First-principles data

| Formula | System | Theory | Remark | Relaxation of the metal-layer spacing d_1,2 compared with the bulk crystal (first layer on the side with the higher vacuum energy level) [%] | Relaxation of the metal-layer spacing d_2,3 compared with the bulk crystal (first layer on the side with the higher vacuum energy level) [%] | Relaxation of the metal-layer spacing d_3,4 compared with the bulk crystal (first layer on the side with the higher vacuum energy level) [%] | Relaxation of the metal-layer spacing d_4,5 compared with the bulk crystal (first layer on the side with the higher vacuum energy level) [%] | Relaxation of the metal-layer spacing d_5,6 compared with the bulk crystal (first layer on the side with the higher vacuum energy level) [%] |
|---|---|---|---|---|---|---|---|---|
| a free-standing (100) film of 6 cation layers cut from polar orthorhombic (Pca21) ZrO2 | polar axis c, with 4 H2O taken up on each face per 26 Å² cell | r2SCAN+rVV10 | not checked against measurements; some molecules are loosely bound and turn easily; sensitive to the arrangement of H | 0.7 | 0.1 | 0.1 | 0.0 | 0.1 |